formula & symmetry & system & functional & remark & result \\
\hline
ScSi₂NbTe₈ & Cm & neutral Si-site vacancy (next to 1 Sc and 3 Te), supercell of 36 atoms & HSE & - & calculated highest occupied to lowest unoccupied eigenvalue gap 0.000 eV; net spin magnetization integrated over the cell 0.000 μ_B; largest on-site spin moment 0.000 μ_B \\
In3GaTeSe3 & P3m1 & neutral In-on-Te antisite, 32-atom cell & PBE+D3(BJ) & doubtful: the moment doesn't fit the electron count, so bands are partly filled on this k-mesh & calculated highest occupied to lowest unoccupied eigenvalue gap 0.000 eV \\
Al4PAs3 & Pmm2 & neutral As-on-Al antisite (next to 2 As and 2 P), 32-atom cell & PBE0@PBE & - & calculated highest occupied to lowest unoccupied eigenvalue gap 1.262 eV \\
AlNiF₅ & C2/m & Ge-for-Al substitution, substituted fraction x = 1/4 & HSEsol & - & calculated highest occupied to lowest unoccupied eigenvalue gap 0.048 eV; net spin magnetization integrated over the cell 0.986 μ_B; largest on-site spin moment 1.812 μ_B \\
SnHfSe₄ & P3̄m1 & Nb-for-Sn substitution, 16.7% Nb doping & DFT-LDA & - & calculated highest occupied to lowest unoccupied eigenvalue gap 0.000 eV \\
BiSbSe2 & P3m1 & neutral Se-on-Bi antisite (site 2 of 3), 36-atom cell & PBE+D3(BJ) & - & calculated highest occupied to lowest unoccupied eigenvalue gap 0.000 eV \\
CuAu-ordered In₀.₅Al₀.₅As & P4̄m2 & neutral As self-interstitial, supercell of 32 atoms & GGA-PBE & - & calculated highest occupied to lowest unoccupied eigenvalue gap 0.000 eV \\
beryllium fluoride & P6₂22 & Au-for-Be substitution, substituted fraction x = 1/9 & HSE06@PBE & - & calculated highest occupied to lowest unoccupied eigenvalue gap 2.934 eV; net spin magnetization integrated over the cell 1 μ_B; largest on-site spin moment 0.633 μ_B \\
Ge₂Si & P3m1 & neutral Si-site vacancy (site 4 of 4), supercell of 48 atoms & PBE0 & doubtful: the moment doesn't fit the electron count, so bands are partly filled on this k-mesh & calculated highest occupied to lowest unoccupied eigenvalue gap 0.000 eV; net spin magnetization integrated over the cell 0.999 μ_B; largest on-site spin moment 0.212 μ_B \\
ordered In₀.₈₇₅Al₀.₁₂₅P₀.₂₅As₀.₇₅ & Pm & Ge-for-As substitution (site 6 of 6), 16.7% Ge doping & PBE+D3(BJ) & - & calculated highest occupied to lowest unoccupied eigenvalue gap 0.000 eV \\
zinc tin nitride & R3m & S-for-N substitution (next to 3 Sn and 1 Zn), substituted fraction x = 1/14 & r²SCAN & - & calculated highest occupied to lowest unoccupied eigenvalue gap 0.000 eV \\
AlSc₂N₃ & P2/m & C-for-N substitution (site 2 of 4), 16.7% C doping & HSE & - & calculated highest occupied to lowest unoccupied eigenvalue gap 0.000 eV \\
Ga₅InPAs₅ & Cm & neutral P-on-Ga antisite defect (site 2 of 5), supercell of 36 atoms & mBJ & - & calculated highest occupied to lowest unoccupied eigenvalue gap 0.168 eV \\
PtSnS₂Se₂ & P3m1 & P-for-S substitution (next to 3 Pt), substituted fraction x = 1/8 & HSE & doubtful: the moment doesn't fit the electron count, so bands are partly filled on this k-mesh & calculated highest occupied to lowest unoccupied eigenvalue gap 0.000 eV; net spin magnetization integrated over the cell 0.523 μ_B; largest on-site spin moment 0.095 μ_B \\
ordered In₀.₄Al₀.₆P & Cm & neutral In-on-Al antisite defect (site 1 of 2), supercell of 30 atoms & DFT-LDA & - & calculated highest occupied to lowest unoccupied eigenvalue gap 1.454 eV \\
Zn₃Mg₃Se₅O & R3 & neutral Se-site vacancy (site 2 of 3), supercell of 24 atoms & HSEsol & - & calculated highest occupied to lowest unoccupied eigenvalue gap 2.445 eV \\